First-principles data

Calculations on PtAu2MoO6 [P2/c, monoclinic] with r2SCAN meta-GGA yield a net magnetic moment μ of 0.0 μB per atom.

Calculations on BeB2O4 [Pna2_1, orthorhombic] with PBE0 yield an atomic volume of 7 A^3/atom.

With r2SCAN meta-GGA, we obtain for BiZr2O2 [I4/mmm] a ΔEf of -2.4 eV atom⁻¹.

Calculations on Nb2Fe3Co [R-3m, rhombohedral] with r2SCAN meta-GGA yield an atomic volume of 14 A^3/atom.

Calculations on Au2WSiTe5 [P-1, triclinic] with the learned potential PET-MAD, at its own relaxed structure and not DFT's yield a MLIP-relaxed volume of 28.87 A^3/atom, an E_f (MLIP energies, MLIP-relaxed geometries) of -0.076 eV atom⁻¹ and a MLIP energy above competing phases (MLIP-relaxed structures) of 67 meV atom⁻¹.

Calculations on AcSbS3 [I4/mcm, tetragonal] with r²SCAN+rVV10 yield a net magnetic moment μ of 0.0 μB per atom.

With r²SCAN+rVV10, we obtain for NbSeO4 [Pnma, orthorhombic] a ΔEf of -2.0 eV atom⁻¹.

Calculations on AgPdNbO4 [Pmna] with r2SCAN meta-GGA yield a net magnetic moment μ of 0.0 μB per atom.

With r2SCAN meta-GGA, we obtain for BeO6 [I-42d] an atomic volume of 25 A^3/atom.

Calculations on Cu2Sc2O5 [P2_1/m, monoclinic] with r²SCAN+U yield a compression modulus of 140 GPa.

With r2SCAN meta-GGA, we obtain for Ge3MoO8 (20-1) [C2/m, monoclinic] an E_surf of 1.1 J/m2.

With r2SCAN meta-GGA, we obtain for ZrNiPt [Pnma, orthorhombic] a computed Eg of 0.0 eV.